First-principles data

compound, space group, system, functional, remark, result
AuCu3-type Tl₃Y, Pm-3m, r2SCAN structure, r2SCAN meta-GGA, -, G/A (ballistic) across (001) 0.638 ×10¹⁵ S/m²; G/A (ballistic) across (110) 0.644 ×10¹⁵ S/m²; G/A (ballistic) across (111) 0.631 ×10¹⁵ S/m²
oxygen vacancy after N addition in the near-interface region of Al₂O₃ (amorphous) on In₂O₃(001) (bixbyite), -, 5.2 Å into the amorphous Al2O3 from interface 1, TASK, one site in one model; the passivant doesn't stay bonded at the defect; includes a wider rearrangement of the stack; the same calculation in HSE06 missed its lab check, (+4/+3) charge-transition level measured from the valence-band top of bixbyite In₂O₃ 0.57 eV
gaseous WCl6⁻, -, "doublet, anion of: tungsten hexachloride", ωB97X-D3(BJ), -, Hirshfeld charge on W 0.43 e; least positive Hirshfeld partial charge among the chlorine atoms -0.26 e; most positive stockholder (Hirshfeld) charge of any Cl atom -0.23 e; Hirshfeld atomic spin population of tungsten 0.76; minimum Cl atomic spin population (Hirshfeld) 0.03; maximum Hirshfeld net spin (α − β) at any one chlorine centre 0.06
gaseous HfCl2I⁺, -, "singlet, cation of: dichloroiodohafnium", ωB97X-D3(BJ), -, Hf(center)–Cl(ligand) distance 2.256 angstrom; Hf–I interatomic distance 2.577 angstrom; ∠Cl–Hf–Cl 112 °; θ(Cl–Hf–I) 111 °